[PBEsol] ThCrS3 (Pnma), (001) surface, 11.7 Å film (remark: not the ground state): average nearest-neighbor distance ⟨d_NN⟩ = 2.444 angstrom, film thickness measured between the outermost atomic centers = 10.90 angstrom, shortest interatomic distance = 2.306 angstrom
[PBEsol] V4C3 (No. 65), neutral vanadium monovacancy (v_V) (5-fold site), calculated in a cell of 28 atoms: electronic density of states near the Fermi level (within about 0.4 eV) = 0.544 states/eV per atom
[r²SCAN] α-Ge3N4, Re substituting for Ge (ReGe) (site 2 of 2), site fraction 1/12: total spin magnetic moment of the cell = 1 μ_B
[r²SCAN] Ba2PdCuN (No. 123), C substituting for N (CN), site fraction 1/6: ΔE_sub = 2.1 eV
[r²SCAN+D3(BJ)] ordered Sn0.5Ge0.5S0.75Se1.25 (No. 156), Al substituting for Sn (AlSn) (next to 6 Se), site fraction 1/6: lattice parameter a = 3.615 angstrom, c-axis length = 24.40 angstrom, average of the 6 shortest interatomic distances from the doping site = 2.550 angstrom, volume change per atom = -1.229 %
[HSE06] ZrMoO4 (No. 141), (110) face, film thickness 3.5 Å: net magnetic moment μ = 0.3 Bohr magnetons per atom
[r²SCAN+rVV10] YMnPt6 (No. 123), Cu substituting for Pt (CuPt) (next to 4 Mn and 8 Pt), site fraction 1/24 (remark: doubtful): total spin magnetic moment of the cell = 18.62 μ_B
[HSE12s] Zr2RhAu6 (No. 12), (100) face, film thickness 12.0 Å: calculated energy band gap = 0.0 eV